Computed values

Formula; Symmetry; System; Theory; Remark; Isotropic hyperfine coupling constant a_iso for ¹¹⁵In [MHz]; Anisotropic ¹¹⁵In hyperfine interaction constant b (A∥ = a + 2b) [MHz]
bixbyite In₂O₃; Ia3̄; rhodium substitutional on indium (Rh(In)), charge +2, spin 1, on the In site with 6 O at a mean 2.18 Å, about Ci symmetry, nucleus: In with 6 O at 2.12 to 2.28 Å, 3.35 Å from the atom with the most spin, mean of 2 alike; PBEsol on HSE06 geometries; the isotropic part lacks core polarization; -12.9; 0.29